1. 3C-SiC [F-43m], W<sub>Si</sub> defect, 3C polytype, charge +1, spin 1/2, about D2d symmetry, nucleus: C with 4 Si at 1.87 to 1.89 Å, 4.77 Å from the atom with the most spin, mean of 8 alike: PBEsol on HSE06 geometries (remark: not a gapped ground state in this method) A<sub>iso</sub>(¹³C) 5.63 MHz, b(¹³C) (where A∥ = a + 2b) 0.38 MHz, net unpaired spin inside the atomic Voronoi polyhedron 0.004 electrons